crystal, symmetry, system, method, remark, mean density of states in a window of roughly ±0.4 eV centred on E_F [states/eV per atom]
Au4InSn2, Pbam, "Ag substituting for Au (next to 2 Au, 2 In and 3 Sn), 1 in 16", AM05, doubtful, 0.314